| formula | symmetry | case | functional | result | measured |
|---|---|---|---|---|---|
| CdCl2-type CoCl2 | - | -0.8% uniaxial strain along [11-20] | rVV10 | lowest ω_opt(Γ) (< 0 if imaginary) 150.9 cm^-1 | - |
| Ga2CS | R-3m | - | PET-MAD-S 1.6 (machine-learned potential) | lowest ω_opt(Γ) (< 0 if imaginary) 63.92 cm^-1 | - |
| ordered Ga0.5Al0.5As | P3m1, no. 156 | +2% biaxial strain in the (0001) plane | GFN1-xTB (tight binding) | lowest ω_opt(Γ) (< 0 if imaginary) 45.93 cm^-1 | - |
| ordered W0.5Mo0.5O3 | P4/mmm, no. 123 | - | PET-OMat-S (machine-learned potential) | lowest ω_opt(Γ) (< 0 if imaginary) -314.8 cm^-1 | - |
| smithsonite (ZnCO3) | R-3c | -1.2% uniaxial strain along [0001] | PBEsol | lowest ω_opt(Γ) (< 0 if imaginary) 148.7 cm^-1; mean electronic dielectric constant ε∞ 3.496; directionally averaged long-wavelength refractive index 1.870; linear birefringence (e-ray index minus o-ray index) -0.261 | unstrained ZnCO3 (R-3c): refractive index 1.7; unstrained ZnCO3 (smithsonite, R-3c): size of the birefringence 0.228 (at 589 nm) |
| Mg2SiO4 | P-3m1, no. 164 | - | PBEsol | lowest ω_opt(Γ) (< 0 if imaginary) 145.3 cm^-1 | - |
| BiScAl2O6 | P21/c | - | PBEsol | lowest ω_opt(Γ) (< 0 if imaginary) -97.66 cm^-1 | - |
| ScInO3 | R-3 | -1% biaxial strain in the (0001) plane | PBEsol | lowest ω_opt(Γ) (< 0 if imaginary) 125.4 cm^-1; mean electronic dielectric constant ε∞ 4.384; directionally averaged long-wavelength refractive index 2.094; linear birefringence (e-ray index minus o-ray index) -0.152 | - |